* amorphous phase of In-Ga-Zn-O with 5:1:6 cation stoichiometry, O atom (bonded to 1 In and 3 Zn; 3.25 Å from the defect) at an O vacancy holding two H (charge 0; as two H on metals; the missing O was bonded to 2 In and 1 Ga; nearest metals Ga at 1.8 Å, In at 2.1 Å, Zn at 3.0 Å, In at 3.2 Å and Zn at 3.4 Å): r2SCAN meta-GGA (remark: such values missed their lab check; a learned potential made the glass; includes a lasting rearrangement of the glass) C_Q(¹⁷O) 3.54 MHz, quadrupolar asymmetry 0.55
* indium gallium zinc oxide [R3m, rhombohedral], S$_{O}$, ordered crystal model, uncharged defect, O site in a 1 Ga/3 Zn coordination shell: r2SCAN meta-GGA S–Zn interatomic distance (3 closest Zn neighbours) 2.24 Å, radial force constant k$_{r}$ between S and each of its 3 nearest Zn neighbours 6.7 eV/Å², d$_{NN}$(S–Ga) 2.29 Å, S–Ga stretching force constant for the nearest Ga atom 6.7 eV/Å²
* rutile germanium dioxide [P4$_{2}$/mnm, tetragonal], V$_{Ge}$, charge -1, spin 1/2, about Cs symmetry, nucleus: Ge with 6 O at 1.85 to 1.93 Å, 2.7 Å from the atom with the most spin: r2SCAN on HSE06 geometries (remark: the state is in doubt) C$_{Q}$(⁷³Ge) 11.4 MHz, spin density integrated over the atom's Voronoi cell -0.001 electrons
* pre-reaction complex for the gas-phase abstraction reaction MoF$_{5}$ + H → MoF$_{4}$ + HF, triplet electronic state: PBE0-D3(BJ)//ωB97X-D3(BJ) (remark: not checked against measurements) enthalpy change from the free reactants at 298 K 0.6 kJ mol⁻¹
* aqueous conversion of [Ni(C2H3O3)(H2O)4]⁺ (octahedral, triplet, ligand bound by 1 alcohol OH and 1 carboxyl O, protonated at coordinated alcohol O) to [Ni(C2H3O3)(H2O)5]⁺ (octahedral, triplet, ligand bound by 1 carboxyl O, protonated at alcohol O), balanced by liquid water; ligand, in any protonation state: glycolate: LC-ωPBE-D3(BJ)/SMD//B3LYP-D4 with no outer waters (remark: not checked against measurements) ΔG⦵ at 25 °C 5.1 kJ mol⁻¹
* two-layer InSe in parallel orientation (lower layer AbbA, upper layer BccB), compressive normal stress of 1 GPa across the layers, letters run bottom to top, capital letters denote anions: HSE06 on r2SCAN+rVV10 geometries (remark: not checked against measurements) calculated band gap 1.79 eV
* reaction Mo(N(CH3)2)2* + H* → Mo(N(CH3)2)* + HN(CH3)2* on Mo(110): r2SCAN+rVV10//rev-vdW-DF2 (remark: the same calculation in rev-vdW-DF2 missed its lab check; the saddle is only one stage's, and another may be higher; DFT didn't follow the whole path) reaction barrier referenced to the separately adsorbed reactants 1.83 eV
* isolated neutral Ni–Bi diatomic system, lowest-energy electronic solution found, classical scattering integral over the repulsive part of the pair potential, energy as E$_{CM}$: scalar-relativistic PBE0 (remark: not checked against measurements) momentum transfer cross-section σ$_{mt}$ at a collision energy of 100 eV 4.71 Å², momentum transfer cross-section σ$_{mt}$ at a collision energy of 300 eV 3.06 Å², momentum transfer cross-section σ$_{mt}$ at a collision energy of 1000 eV 1.72 Å², momentum transfer cross-section σ$_{mt}$ at a collision energy of 3000 eV 0.952 Å²
* the gas-phase dissociative electron attachment e⁻ + Mg(OH)2 → Mg(OH)⁻ + OH: ωB97M-V//ωB97X-D3(BJ) (remark: not checked against measurements) thermochemical threshold E$_{th}$(0 K) 3.51 eV
* unimolecular gas-phase decomposition of ZrCl(OH)$_{3}$ to ZrCl(OH)$_{2}$ + OH: r2SCAN-D4//ωB97X-D3(BJ) (remark: not checked against measurements) bond dissociation energy (BDE) at 0 K 5.26 eV
* α-cristobalite SiO$_{2}$(101) slab with single (Q3) silanols at a coverage of 4.9 nm⁻², Mg atom (bonded to 7 C, and to O of the surface) of intact adsorbed MgCp2, surface coverage 0.61 nm⁻²: HSE06 ΔSCF on r2SCAN+rVV10 geometries (remark: its lab check passed, but had no case like this; partly dissociated, with a bond stretched by over 18%; its calibration, in a metal, may not carry over) binding energy E$_{b}$ of the magnesium 2p3/2 level with respect to the vacuum level of the surface without adsorbates (calibrated to one measured line) 56.45 eV
* monoclinic HfO2 [P21/c], La on Hf's site next to a vacancy of O, charge +2, spin 1/2, on the O site with 3 Hf at a mean 2.08 Å, about C1 symmetry, nucleus: Hf with 7 O at 2.03 to 2.59 Å, 2.59 Å from the atom with the most spin: r2SCAN on HSE06 geometries (remark: the isotropic part lacks core polarization) ¹⁷⁷Hf isotropic hyperfine parameter a$_{iso}$ -4.26 MHz, axial part (A∥ − A$_{iso}$)/2 of the ¹⁷⁷Hf hyperfine tensor 0.15 MHz
* interstitial hydrogen near the interface between amorphous HfO$_{2}$ and the underlying amorphous In$_{3}$GaZn$_{2}$O$_{8}$, site in a-In$_{3}$GaZn$_{2}$O$_{8}$ at 3.0 Å from interface no. 1, bound to 1 O in the +1 state and to 1 Hf plus 1 Zn in the -1 state: HSE06 hybrid DFT (remark: one site in one model; its depth differs with its charge; this method missed its lab check) effective U for charge state 0 -4.21 eV
* Y-doped wurtzite GaN with Y on 8.33% of cation sites, zero stress, one Ga$_{44}$Y$_{4}$N$_{48}$ special quasirandom structure (SQS): DFT-LDA (remark: not checked against measurements) unit-cell parameter a 3.206 Å, cell length c 5.173 Å
* zinc-blende SiC (3C, F-43m) containing 7.6×10²⁰ Al atoms/cm³ in place of 1.56% of the C atoms, periodic neutral impurities, r2SCAN lattice of the undoped host, spin-orbit coupling neglected: r2SCAN meta-GGA (remark: not checked against measurements) calculated mean energy of the lowest majority-spin impurity band in the gap (above the valence band edge) 0.83 eV, calculated bottom of the lowest majority-spin impurity band in the gap (above the valence band edge) 0.67 eV, calculated top of the lowest majority-spin impurity band in the gap (above the valence band edge) 1.28 eV, occupation of the lowest in-gap majority-spin impurity band 100 %, share on Al of the lowest majority-spin impurity band in the gap 20 %, share on Al's neighbors of the lowest majority-spin impurity band in the gap 31 %
* La- and W-codoped o-HfO$_{2}$ (Pca2₁), La at 12.5% and W at 6.25% of the cation sublattice, zero external stress, single Hf$_{26}$La$_{4}$W$_{2}$O$_{64}$ SQS cell, concerted ferroelectric switching by O migration across the cation layers via Pbcm: DFT (PBEsol) (remark: the same calculation in r2SCAN+rVV10 missed its lab check; real films switch at far lower fields) E$_{c}$,int from the path's maximum slope, forward direction 17.9 MV/cm, intrinsic switching field from the maximum slope of the energy path, backward 21.0 MV/cm
* a single Cu adatom at a B step (with a triangular microfacet), with Ge in every second site of its edge, of Cu(111): transition-state theory on PBEsol with r2SCAN+rVV10's prefactor (remark: the same calculation in r2SCAN+rVV10 missed its lab check on barriers; the added element's arrangement is assumed) single-path rate of terrace migration by hopping at 25 °C 4.4e+10 s⁻¹, single-path rate of terrace migration by hopping at 100 °C 9.6e+10 s⁻¹
* gallium arsenide, Mo$_{Ga}$, defect charge -1, concentration 1e20 cm⁻³, carrier-phonon scattering not included: r2SCAN + T-matrix and Boltzmann transport (remark: this method missed its lab check on dopants that give free carriers; the change in the bonds probably reaches beyond the atoms calculated) average phonon-defect scattering rate at 0.5 THz due to the mass difference only 0.0016 ns⁻¹, average phonon-defect scattering rate at 1 THz due to the mass difference only 0.034 ns⁻¹, average phonon-defect scattering rate at 1.5 THz due to the mass difference only 0.32 ns⁻¹, average phonon-defect scattering rate at 2 THz due to the mass difference only 3.1 ns⁻¹, average phonon-defect scattering rate at 3 THz due to the mass difference only 4.2 ns⁻¹, average phonon-defect scattering rate at 4 THz due to the mass difference only 0.79 ns⁻¹
* a-Si$_{3}$N$_{4}$ with 4.3 F/nm² and 4.3 NH/nm², reaction N-H* + Hf(NMe2)4 → N-Hf(NMe2)3* + HNMe2 (Hf(NMe2)4 = tetrakis(dimethylamido)hafnium), 1.16 nm² surface unit cell: rev-vdW-DF2//r2SCAN+rVV10 (remark: r2SCAN+rVV10 missed its lab check on barriers; crowded by its periodic images; its edge-sharing tetrahedra may be unusually reactive; one patch of a glass that a learned potential made; the slab has a lower form) activation energy E$_{a}$ referenced to the adsorbed state 0.55 eV, apparent activation energy relative to the separated reactants -0.64 eV
* Ga dangling bond (backed by three N) with added OH near the interface of SiO2 on the polar faces of GaN, SiO$_{2}$/GaN interface 1, gallium-polar (0001) orientation of the GaN, 0.7 Å into the GaN: HSE06 hybrid DFT (remark: one site in one model; a metastable level; a lower structure may be missing; the defect moves or rebonds away from this site; this method missed its lab check) E$_{t}$ − E$_{v}$ (+2/+1), GaN 2.58 eV
* clean Ru(0001), surface Ru atom (bonded to 9 Ru, and to 2 C and N of the adsorbate; 0.1 Å below the adsorbate-free surface's top heavy atom) beside intact adsorbed benzotriazole, surface coverage 0.99 nm⁻²: r2SCAN+rVV10 length of the shortest ruthenium–ruthenium bond 2.52 Å, d$_{max}$(Ru–Ru) 2.78 Å, d$_{min}$(Ru_surf–C_ads) 2.19 Å, d$_{max}$(Ru–C) to the adsorbate 2.35 Å, distance from surface Ru to the bonded N atom of the adsorbate 2.55 Å
* TaN [P-6m2], Ti on Ta's site, rich limits set by the pure elements or spontaneous vacancies, ignoring other compounds: RPBE on r2SCAN geometries (remark: not checked against measurements) defect formation energy of dissolved Ti, Ta-rich chemical potentials, bulk Ti reference -0.75 eV, defect formation energy of dissolved Ti, N-rich chemical potentials, bulk Ti reference -2.64 eV
* titanium interstitial in amorphous TiN, relaxed from the largest voids, site-averaged: r2SCAN meta-GGA (remark: this method missed its lab check; a learned potential made the glass; single hops understate the barrier to diffusion) min E$_{m}$ (single hop) 1.92 eV, transition-state solution energy for the easiest hop, relative to bulk titanium 0.97 eV
* amorphous Ga2O3, O atom (bonded to 3 Ga at 1.85 to 1.92 Å), defect-free, quenched sample 3: r2SCAN with semicore states (remark: such values missed their lab check; a learned potential made the glass) C_Q(¹⁷O) 4.56 MHz